Q: What does PBEsol give for Hf3TaC4 (Pm-3m)?
A: The crystal density is 13.41 g/cm^3, the average nearest-neighbour interatomic distance is 2.279 Å, the cell length a is 4.558 Å, the mean nearest-neighbour (NN) distance of tantalum for a coordination number of 6 is 2.279 Å and the mean nearest-neighbour (NN) distance of hafnium for a coordination number of 6 is 2.279 Å.

Task: estimate the PBEsol result for Be3ZnTe4 (P-43m).
Answer: crystal density 5.320 g/cm^3, average nearest-neighbour interatomic distance 2.466 Å, cell length a 5.730 Å, mean nearest-neighbour (NN) distance of zinc for a coordination number of 4 2.581 Å and mean nearest-neighbour (NN) distance of beryllium for a coordination number of 4 2.450 Å

Task: estimate the PBEsol result for cubic ReO3 (+1.2% (001) biaxial strain).
Answer: crystal density 7.234 g/cm^3, average nearest-neighbour interatomic distance 1.883 Å, minimum first-shell distance around Re 1.870 Å, maximum first-shell Re–neighbour separation r_max 1.896 Å and strain perpendicular to the (001) plane -0.196 %
In experiments on unstrained ReO3 (cubic, Pm-3m), the density is 7.424 g/cm³ (293 K, X-ray density).

Q: What does PBEsol give for CoTi2 (Fm-3m)?
A: The crystal density is 5.484 g/cm^3, the average nearest-neighbour interatomic distance is 2.478 Å, the cell length a is 5.722 Å and the average distance from the Ti site to its 4 nearest neighbors is 2.478 Å.